Calculated properties

1. Au6CuAl2 (space group C2/m), +2.4% (001) biaxial strain: PBEsol average DOS within approximately ±0.2 eV of the Fermi level 0.287 states/eV per atom, E_strain 6.041 meV/atom, direction-averaged in-plane stress σ_ip (positive for tension) 2.760 GPa
2. TaNbC2 (space group P-3m1): rSCAN (remark: doubtful) average DOS within approximately ±0.2 eV of the Fermi level 0.466 states/eV per atom
3. gamma titanium aluminide: SG4 average DOS within approximately ±0.2 eV of the Fermi level 0.910 states/eV per atom, average Fermi velocity 3.689 10⁵ m/s, VRH shear modulus G 71.10 GPa, isotropic Young's modulus in the Voigt–Reuss–Hill (VRH) scheme 178.1 GPa, C11 205.8 GPa, C12 63.22 GPa; vs observed: TiAl (γ, P4/mmm): shear modulus 75.7 GPa (298 K), Young's modulus 175 GPa
4. Hg2SiGe2 (space group Cm): r²SCAN average DOS within approximately ±0.2 eV of the Fermi level 0.241 states/eV per atom
5. Ta2AlC (space group P63/mmc), 15 GPa: r2SCAN+SOC average DOS within approximately ±0.2 eV of the Fermi level 0.289 states/eV per atom
6. layered perovskite Sr2MoO4 (space group I4/mmm): v2-sregTM average DOS within approximately ±0.2 eV of the Fermi level 0.360 states/eV per atom
7. C15 TiCr2, 12 GPa: r2SCAN-L average DOS within approximately ±0.2 eV of the Fermi level 0.528 states/eV per atom
8. Co3Ge (space group P63/mmc): r²SCAN average DOS within approximately ±0.2 eV of the Fermi level 0.948 states/eV per atom, spin polarisation in the vicinity of the Fermi level -55.62 %, largest local spin magnetic moment μ_spin 1.543 μ_B
9. TaMoCo5Cu (space group P4/mmm): MGGAC average DOS within approximately ±0.2 eV of the Fermi level 0.370 states/eV per atom, spin polarisation in the vicinity of the Fermi level 9.08 %, largest local spin magnetic moment μ_spin 1.231 μ_B
10. GdCoAl5 (space group P4/mmm): r²SCAN average DOS within approximately ±0.2 eV of the Fermi level 0.260 states/eV per atom, spin polarisation in the vicinity of the Fermi level -0.58 %, largest local spin magnetic moment μ_spin 6.828 μ_B
11. Ag3Cu3Ga2 (space group Pmmm): PBEsol average DOS within approximately ±0.2 eV of the Fermi level 0.302 states/eV per atom
12. Ta3Nb3Pt2 (space group Pmm2): r2SCAN+SOC average DOS within approximately ±0.2 eV of the Fermi level 1.083 states/eV per atom